First-principles data

GGA-PBEsol predicts that a (100) slab of HfNi2Si2 (I4/mmm) (film thickness 7.4 Å) has a surface energy γ of 2.53 J/m2.
GGA-PBEsol gives the (001) surface of MoSi2-type Hf2Cu (I4/mmm) (16.5 Å film) a surface energy γ of 2.76 J/m2.
GGA-PBEsol predicts that a (11-20) slab of Pb2CGe (R3m) (film thickness 8.2 Å) (remark: doubtful: it includes the strain energy of another functional's geometry) has a surface energy γ of 0.04 J/m2.
GGA-PBEsol predicts that a (11-20) slab of TaNbN2 (P-6m2) (film thickness 8.9 Å) (remark: doubtful: it includes the strain energy of another functional's geometry) has a surface energy γ of 3.47 J/m2.